Calculated properties

orthorhombic Mn-Fe-Pt-Co compound MnFePtCo (space group #44), under uniaxial strain of -3.6% in the [100] direction; PBEsol+DMFT; largest screened d-shell local moment in the paramagnetic phase: 2.636 μB; maximum instantaneous local moment of a d shell: 3.102 μB
Nb2Co2In (space group P4/mbm); PBEsol+DMFT; largest screened d-shell local moment in the paramagnetic phase: 0.206 μB; maximum instantaneous local moment of a d shell: 1.748 μB; QP mass enhancement: 1.328
hexagonal VMnGaC (vanadium manganese gallium carbide) (space group #186); PBEsol+DMFT; largest screened d-shell local moment in the paramagnetic phase: 1.075 μB; maximum instantaneous local moment of a d shell: 2.164 μB; QP mass enhancement: 1.976
FeNiAu2 (space group P4mm); PBEsol+DMFT; largest screened d-shell local moment in the paramagnetic phase: 2.558 μB; maximum instantaneous local moment of a d shell: 2.756 μB
tetragonal Hf₃Nb₂C₃N₂ (space group #139); PBEsol+DMFT; largest screened d-shell local moment in the paramagnetic phase: 0.082 μB; maximum instantaneous local moment of a d shell: 1.654 μB; QP mass enhancement: 1.035
rhombohedral Pd₃O₈ (palladium oxide) (space group #148), using the Ni₃O₈ cell parameters; PBEsol+DMFT; largest screened d-shell local moment in the paramagnetic phase: 0.310 μB; maximum instantaneous local moment of a d shell: 1.166 μB; QP mass enhancement: 1.626
rhombohedral Ba₂LaRuO₆ (barium lanthanum ruthenium oxide) (space group #148); PBEsol+DMFT; largest screened d-shell local moment in the paramagnetic phase: 2.391 μB; maximum instantaneous local moment of a d shell: 2.705 μB
CoFe2Zn (space group P4mm); PBEsol+DMFT; largest screened d-shell local moment in the paramagnetic phase: 2.153 μB; maximum instantaneous local moment of a d shell: 2.505 μB
anti-CdI2-type Ti₂O, under uniaxial strain of -0.5% in the [0001] direction; PBEsol+DMFT; largest screened d-shell local moment in the paramagnetic phase: 0.065 μB; maximum instantaneous local moment of a d shell: 1.574 μB; QP mass enhancement: 1.220
hexagonal La-Rh-In-Sn compound La₃RhIn₃Sn₂ (space group #189); PBEsol+DMFT; largest screened d-shell local moment in the paramagnetic phase: 0.071 μB; maximum instantaneous local moment of a d shell: 1.206 μB; QP mass enhancement: 1.035
tetragonal Sr₂RhFeSi₂ (strontium rhodium iron silicide) (space group #115); PBEsol+DMFT; largest screened d-shell local moment in the paramagnetic phase: 0.316 μB; maximum instantaneous local moment of a d shell: 1.724 μB; QP mass enhancement: 1.176
rhombohedral W-Ru-Co compound W₂RuCo₃ (space group #166), using the Nb₂RuCo₃ cell parameters; PBEsol+DMFT; largest screened d-shell local moment in the paramagnetic phase: 0.422 μB; maximum instantaneous local moment of a d shell: 1.540 μB; QP mass enhancement: 1.454